DFT results

ZnGa2S4 [I-4], temperature: 300
functional: Boltzmann equation in PET-MAD, on a structure that the potential relaxed and DFT didn't
average phonon thermal conductivity at room temperature from Boltzmann transport with an ML potential: 14.16 W/m-K
κph at room temperature along the most thermally conductive direction, from the BTE using a machine learning potential (MLP): 16.90 W/m-K
κL along the lowest-κ direction at room temperature (MLIP, BTE): 12.79 W/m-K
κL,max/κL,min at room temperature (MLIP, BTE): 1.32
directionally averaged lattice thermal conductivity κL of the isotopically pure crystal at room temperature from the phonon BTE with an ML potential: 14.65 W/m-K
avg. phonon linewidth/frequency (300 K, BTE, ML potential): 0.85 %

copper germanium sulfide [Cc, monoclinic], temperature: 300
functional: Boltzmann equation in PET-MAD, on a structure that the potential relaxed and DFT didn't
average phonon thermal conductivity at room temperature from Boltzmann transport with an ML potential: 5.29 W/m-K
κph at room temperature along the most thermally conductive direction, from the BTE using a machine learning potential (MLP): 5.98 W/m-K
κL along the lowest-κ direction at room temperature (MLIP, BTE): 4.40 W/m-K
κL,max/κL,min at room temperature (MLIP, BTE): 1.36
directionally averaged lattice thermal conductivity κL of the isotopically pure crystal at room temperature from the phonon BTE with an ML potential: 5.33 W/m-K
avg. phonon linewidth/frequency (300 K, BTE, ML potential): 3.64 %
experimental value: thermal conductivity 1.2 W/(m K) (polycrystal, 298 K)

HfCa4O6 [R-3c, rhombohedral], temperature: 300
functional: Boltzmann equation in PET-MAD, on a structure that the potential relaxed and DFT didn't
average phonon thermal conductivity at room temperature from Boltzmann transport with an ML potential: 2.23 W/m-K
κph at room temperature along the most thermally conductive direction, from the BTE using a machine learning potential (MLP): 3.15 W/m-K
κL along the lowest-κ direction at room temperature (MLIP, BTE): 1.77 W/m-K
κL,max/κL,min at room temperature (MLIP, BTE): 1.78
directionally averaged lattice thermal conductivity κL of the isotopically pure crystal at room temperature from the phonon BTE with an ML potential: 2.23 W/m-K
avg. phonon linewidth/frequency (300 K, BTE, ML potential): 5.57 %

Sm2C3N6 [C2/m, monoclinic], temperature: 300
functional: Boltzmann equation in PET-OMat, on a structure that the potential relaxed and DFT didn't
average phonon thermal conductivity at room temperature from Boltzmann transport with an ML potential: 6.37 W/m-K
κph at room temperature along the most thermally conductive direction, from the BTE using a machine learning potential (MLP): 8.62 W/m-K
κL along the lowest-κ direction at room temperature (MLIP, BTE): 4.94 W/m-K
κL,max/κL,min at room temperature (MLIP, BTE): 1.74
directionally averaged lattice thermal conductivity κL of the isotopically pure crystal at room temperature from the phonon BTE with an ML potential: 6.49 W/m-K
avg. phonon linewidth/frequency (300 K, BTE, ML potential): 2.68 %